Calculated properties

clean Rh(111), surface Rh atom (bonded to 9 Rh, and to Se of the adsorbate; 0.1 Å above the adsorbate-free surface's top heavy atom) beside reacted H2Se (split into Se (on Rh) and 2 × H (on Rh)), coverage 1.01 × 10¹⁴ cm⁻²; RPBE ΔSCF on r²SCAN+rVV10 geometries (remark: its lab check passed, but had no case like this; other products may be lower); binding energy of the Rh 3d5/2 photoemission line (zero at the Fermi level, calibrated using one measured line) 307.07 eV; Rh 3d5/2 binding energy shift relative to the substrate peak -0.15 eV